First-principles data

* KRb2Bi [F-43m]: PBE+D3 enthalpy of formation -0.4 eV per atom